Computed values

compound, space group, system, theory, remark, result
ordered Hf0.5Zr0.5O2, Pc, "W_Hf–H_i complex, net spin 2 μB at charge -1 and 1 μB at charge -2, in a metastable form at charge -2", r²SCAN, from an extrapolated curve; such values missed their lab check, "relaxation energy in charge state -2, from the equilibrium geometry of charge state -1 1.02 eV; S_HR in charge state -2, from the geometry of charge state -1 42"
TS of the ligand exchange InH2(CH3)(g) + SiH4(g) → InH3(g) + SiH3CH3(g), -, singlet path, ωB97X-D3(BJ), -, magnitude of ν_imag 478 cm^-1; In–Si bond length (additional bond between the reactants) 2.81 Å; MBO of the extra In–Si bond between the two reactants 0.28; net Hirshfeld charge on the first reactant moiety 0.08 e
C2H4O2 binding to [Hf(C2H3O2)(OH)(H2O)4]²⁺ in water (giving [Hf(C2H3O2)2(H2O)4]²⁺ + H2O), -, "ligand, in any protonation state: acetate", ωB97M-V/SMD//B3LYP-D4 with 12 explicit outer waters plus a DLPNO-CCSD(T) correction found without them, "not checked against measurements, and ωB97M-V/SMD's mean absolute error on binding constants is 2.5 log units", base-10 logarithm of the equilibrium constant at 25 °C 3.4
SiO2 on Si0.75Ge0.25(001) coherently strained to Si, -, "Si dangling bond (backed by two Si and one Ge, a model of the Pb1 centre) with added S near the interface, 1.0 Å into the Si0.75Ge0.25 from interface 1", HISS, "one site in one model; the site was built around H, so may be tight; a lower structure may be missing; the passivant also bonds to other atoms; its rebonding leaves an atom further out short of a bond; its depth differs with its charge; not checked against measurements", "passivation reaction energy (negative if exothermic) exchanging atoms with orthorhombic S8 (Fermi level at mid-gap of Si0.75Ge0.25) -1.44 eV; passivation reaction energy (negative if exothermic) from H2S, releasing H2 (Fermi level at mid-gap of Si0.75Ge0.25) -0.95 eV"
silicon-rich amorphous SiN:H containing 13 at.% hydrogen (modeled as Si52N56H16), -, one N2 molecule, r2SCAN on r2SCAN+rVV10 geometries, "not checked against measurements; the glass is a bond-switching model; for the intact gas, which may also react with the glass", "median over 5 cells of the minimum solution energy (relative to the free gas, negative if bound) 0.31 eV"
tenth transition state in the aqueous cleavage of the Si-N bond of Si(NH2)3-N(SiH3)2 (a cluster model of silicon nitride) by HF with H3PO4, -, "3 further explicit waters, etchant at 1 mol/L, its parts already together, associative path; at this point: Si-N breaks", B3LYP-D4/C-PCM, -, length of the Si–N bond to the leaving group 2.841 Å; magnitude of the imaginary frequency ν‡ 88 cm^-1
wurtzite GaN, P63mc, "Sc on Ga's site next to a vacancy of Ga, charge -3", r²SCAN, such values missed their lab check, "initial-state chemical shift of the nitrogen 1s binding energy for one atom 1.4 Å from the centre of the defect, referenced to the perfect lattice -2.92 eV; initial-state chemical shift of the nitrogen 1s binding energy for one atom 2.1 Å from the centre of the defect, referenced to the perfect lattice -2.28 eV; average change in nitrogen 1s binding energy from its perfect-crystal value for 2 atoms 2.7 Å from the defect center (initial-state approximation) -1.60 eV; average change in nitrogen 1s binding energy from its perfect-crystal value for 2 atoms 3.2 Å from the defect center (initial-state approximation) -2.52 eV; initial-state chemical shift of the nitrogen 1s binding energy for one atom 3.5 Å from the centre of the defect, referenced to the perfect lattice -1.39 eV"
amorphous GeSe2, -, "one CH4 molecule, at one cell's bottleneck, centred 2.5 Å from the nearest atom of the undisturbed glass, closest contact H to Se 2.51 Å, at the transition state", r2SCAN+rVV10, a learned potential made the glass, 13th highest guest harmonic frequency in the frozen-host approximation 240 cm^-1; 14th highest guest harmonic frequency in the frozen-host approximation 200 cm^-1